First-principles data

Compound, Space group, Case, Method, Remark, Total spin moment per cell [μ_B], Maximum atom-resolved spin moment [μ_B]
HfSTe, -, "vanadium-for-hafnium substitution in a sheet, biaxial strain ε_∥ = +2%, V doping level 14.3%", DFT (LDA), "doubtful: the moment doesn't fit the electron count, so bands are partly filled on this k-mesh", 2, 2.058
ordered Mg0.25Zn0.75F2, Immm, "neutral zinc-site vacancy (site 1 of 2), 36-atom supercell", r²SCAN+D4, -, 2, 0.229
calcite-type GaBO3, R-3c, "beryllium-for-boron substitution, 1-in-8 replacement", DFT (PBEsol), -, 1, 0.127
GaAlO3, Cm, "nitrogen-for-oxygen substitution (next to 1 Al and 2 Ga), 1-in-18 replacement", PBE+D3(BJ), -, 1, 0.796